Computed values

formula, symmetry, case, method, remark, result, experimental value
monoclinic Mg4Se3Te, Cm, -, GGA-PBEsol, doubtful, hole effective mass (harmonic mean over directions) 0.679 m0, -
rhombohedral GeTiO3, R-3, "atomically thin sheet, 1 layer thick", rSCAN, -, EA 4.0 eV, -
trigonal NbWMo, P3m1, "(11-20)-oriented surface, 6.7 Å thick", GGA-PBEsol, -, DOS within ~0.2 eV of EF 0.981 states/eV per atom, -
corundum-type In2O3, -, "substitutional silicon impurity at the indium site, sublattice concentration 1/12", PBE+D3(BJ), doubtful: it includes the strain energy of another functional's geometry, ΔE_sub -1.4 eV, -
rhombohedral InAlS3, R3c, -, PBE+D3, doubtful: it includes the strain energy of another functional's geometry, heat of formation -0.9 eV per atom, -
anatase HfO2, I41/amd, "(001) surface, 5.3 Å film", GGA-PBE, -, nearest-neighbor distance averaged over all atoms 2.061 angstrom; slab thickness between the outermost nuclei 3.674 angstrom; minimum interatomic distance 2.051 angstrom, -
NaCl-type BaO, -, "(1 1 0)-oriented surface, 6.0 Å thick", PBE+D4, -, theoretical bandgap energy 0.9 eV, "bulk BaO (rocksalt, Fm-3m): band gap = 4.0 eV"
TaNb3N4O4, Cm, -, GGA-PBE, -, volume 14 Å³ per atom, -
WGeSi, -, "(110) film, about 9 Å thick", GGA-PBEsol, -, DOS within ~0.2 eV of EF 0.621 states/eV per atom, -
monoclinic HfTaTe4, P2/m, "substitutional bismuth impurity at the tellurium site (next to 2 Hf and 1 Ta), sublattice concentration 1/16", DFT-LDA, "doubtful: the cells may differ in a second way, such as a distortion that only some of them made, so their differences needn't come from the stated change", DOS within ~0.4 eV of EF 0.484 states/eV per atom, -
Mn2AlB2 MAB phase, Cmmm, "(100) surface, 8.6 Å film", GGA-PBEsol, -, nearest-neighbor distance averaged over all atoms 1.996 angstrom; slab thickness between the outermost nuclei 7.295 angstrom; minimum interatomic distance 1.741 angstrom, -
orthorhombic HfSi5C4Ge2, Pmm2, "substitutional nitrogen impurity at the carbon site (site 1 of 4), with 25% nitrogen", LAK, -, DOS within ~0.4 eV of EF 0.231 states/eV per atom, -
rhombohedral Mg2TiGeO6, R3, "substitutional silicon impurity at the titanium site, sublattice concentration 1/4", GGA-PBEsol, -, ΔE_sub 1.0 eV, -
rhombohedral CdZnSnGeO6, R3, -, HSE06 hybrid DFT, doubtful: it includes the strain energy of another functional's geometry, formation energy referenced to the R3 phases of CdZnSn2O6 and CdZnGe2O6 15.11 meV atom⁻¹, -
monoclinic PtNiGeSi, P2_1/m, "(0 1 0)-oriented surface, 7.1 Å thick", optB88-vdW, -, WF 4.8 eV, -
Nb2AlC MAX phase, P6_3/mmc, "neutral antisite niobium on the aluminum sublattice, relative to the pure elements, supercell of 32 atoms", GGA-PBE, doubtful, defect formation energy 1.3 eV, -
orthorhombic MnNiTiO4, Imma, -, LAK, not the ground state, maximum site-projected spin moment 4.423 μB, -
rhombohedral Hf3Zr3N8, R-3m, -, DFT-LDA, -, theoretical bandgap energy 0.6 eV, -
orthorhombic Li9Bi2Sb, Immm, -, GGA-PBEsol, -, average nearest-neighbor distance around Bi (CN = 8) 2.871 angstrom, -
trigonal Nb2S3Se, P3m1, "substitutional arsenic impurity at the selenium site, sublattice concentration 1/4", DFT-LDA, -, DOS within ~0.4 eV of EF 0.699 states/eV per atom, -
Zn2Al3, -, "(010) film, about 14 Å thick ({110} on the underlying cubic axes), with Ga for the outermost Al", PBEsol+D3(BJ), -, WF 4.3 eV, -
wurtzite AlN, -, "(11-20)-oriented surface, 9.4 Å thick", HSE06@PBE, -, VBM depth below vacuum 6.8 eV, "AlN (P63mc): ionisation energy = 9.5 eV (air-exposed epitaxial film, unchanged after sputter and anneal, synchrotron ARUPS)"
trigonal ZrSSe, P3m1, -, rev-vdW-DF2, -, theoretical smallest valence-to-conduction band gap at the same k-point 1.178 eV, -
half-Heusler YPtBi, -, "(1 1 0)-oriented surface, 4.8 Å thick", r2SCAN meta-GGA, -, EA 3.4 eV, -
hexagonal MgZnSe2, P6_3mc, "(10-10)-oriented surface, 7.1 Å thick", vdW-DF-cx, -, theoretical smallest valence-to-conduction band gap at the same k-point 1.789 eV, -
cubic NbC, F-43m, "substitutional antimony impurity at the niobium site, sublattice concentration 1/16", GGA-PBE, -, lattice constant a 4.853 angstrom; relative variation of the volume per atom 0.987 %, -
wurtzite CdSe, P6_3mc, "substitutional phosphorus impurity at the selenium site, sublattice concentration 1/18", GGA-PBEsol, doubtful, total spin moment per cell 0.198 μB; maximum site-projected spin moment 0.034 μB, -
rhombohedral NiPtF6, R-3, "neutral platinum vacancy defect, 32-atom supercell", DFT-LDA, -, total spin moment per cell 6.001 μB; maximum site-projected spin moment 1.547 μB, -
trigonal Cs4Tl3InI8, P-3m1, -, PET-OMAD-S (machine-learned potential), -, volume 47 Å³ per atom, -
tetragonal KMgScN2, P-4m2, "substitutional antimony impurity at the magnesium site, sublattice concentration 1/8", HSE06 hybrid DFT, "doubtful: the moment doesn't fit the electron count, so bands are partly filled on this k-mesh", theoretical widest gap in the density of states around EF 1.769 eV; theoretical gap between the highest occupied and lowest unoccupied levels 0.000 eV; total spin moment per cell 0.750 μB; maximum site-projected spin moment 0.013 μB, -
orthorhombic Sc2Co2SnSi, Fmm2, -, PET-OMat-S (machine-learned potential), -, volume 16 Å³ per atom, -
trigonal Mo2SSeTe2, P3m1, "neutral tellurium vacancy defect (site 2 of 2), relative to the pure elements, supercell of 24 atoms", rev-vdW-DF2, -, defect formation energy 2.3 eV, -